Calculated properties

## AlGaS2Se monolayer (α-In2Se3 type, S-Al-Se-Ga-S bottom to top), polar structure (tetrahedral metal below), homogeneous reversal with the lattice fixed, starting from tetrahedral metal below and octahedral above, s is the all-atom path length
r2SCAN+rVV10 results
remark: not checked against measurements
energy relative to the start at s = 2.49 Å: -83.3 meV per 5-atom cell
energy relative to the start at s = 2.82 Å: -130.2 meV per 5-atom cell
energy relative to the start at s = 3.16 Å: -175.7 meV per 5-atom cell
energy relative to the start at s = 3.57 Å: -238.1 meV per 5-atom cell
energy relative to the start at s = 3.92 Å: -291.1 meV per 5-atom cell
energy relative to the start at s = 4.25 Å: -328.5 meV per 5-atom cell